DFT results

Compound	Case	Functional	Remark	QTAIM (Bader) charge of the reacting P atom at the transition state [e]	QTAIM (Bader) charge of the reacting In atom at the transition state [e]	QTAIM (Bader) charge of the reacting Al atom at the transition state [e]	QTAIM (Bader) charge of the reacting C atom at the transition state [e]
otherwise uncovered (110) surface of InP	reaction Al(CH3)2* → AlCH3* + CH3* (decomposition of an adsorbed fragment; the group's CH3 moves to a surface In atom that is bonded to its site, and its Al atom bonds to a surface P atom that is two bonds from its site) at two bonded surface atoms (In-CH3 and P-Al(CH3)2), lateral cell area of 1.47 nm²	r2SCAN+rVV10	the surface rearranged as it relaxed	-1.34	0.96	2.24	-0.44